Simulation summary

* NbRuPdCu [Pmmm]: LDA formation enthalpy -0.2 eV/atom
* TaMo2Si2C5 [P3m1]: GGA-PBEsol formation enthalpy 0.2 eV/atom
* TeSe2 [Cmmm]: rev-vdW-DF2 formation enthalpy 0.1 eV/atom
* InB2AlP4 [Pm]: r²SCAN formation enthalpy -0.1 eV/atom
* SrCaSn2O6 [Imm2]: LDA (remark: doubtful: it includes the strain energy of another functional's geometry) formation enthalpy -2.6 eV/atom
* Si5C3 [R3m]: GGA-PBEsol formation enthalpy 0.2 eV/atom
* CuGeNS [P6_3mc]: LDA formation enthalpy 0.6 eV/atom
* BaCuSi [P-6m2]: optB88-vdW formation enthalpy -0.3 eV/atom
* Ba2SrZn [P4mm]: PET-OMAD-S (machine-learned potential) formation enthalpy -0.1 eV/atom
* Sr2Cu2Ga [Immm]: BEEF-vdW (remark: doubtful: it includes the strain energy of another functional's geometry) formation enthalpy -0.2 eV/atom
* B3NP2 [Imm2]: MACE-MPA-0 (machine-learned potential) formation enthalpy -0.3 eV/atom
* Cs2HgGeSe4 [I-42m]: SCAN+rVV10 formation enthalpy -0.8 eV/atom